Q: What does r2SCAN+rVV10 give for Hf₀.₅Zr₀.₅O₂ in the tetragonal P42/nmc structure with Yb replacing 12.5% of the cations, charge-balanced by vacancies on 3.12% of the O sites (stress-free, Hf₁₄Zr₁₄Yb₄O₆₂ SQS supercell, one configuration)?
A: The CN_eff(Yb) is 7.7, the mean Yb bond length is 2.297 Å, the CN_eff(Hf) is 6.9, the mean Hf bond length is 2.145 Å, the CN_eff(Zr) is 6.8 and the mean Zr bond length is 2.155 Å.